Simulation summary

1. CoMoNiSi₃ (#160), -0.8% biaxial strain parallel to (0001): PET-OMAD-S (machine-learned potential) volume 13 Å³ per atom
2. C₅Mo₂TaW₂ (#187), P6̄m2 atomic arrangement with 7% mixed pairs: LDA (remark: doubtful: it includes the strain energy of another functional's geometry) energy of formation -0.3 eV per atom
3. AlGa₃In₂N₆ (#6): mBJ mean electron mass 0.19 electron masses
4. rutile-type F₂V, +0.5% biaxial strain parallel to (001): HSE03 largest spin moment on one atom 2.732 μB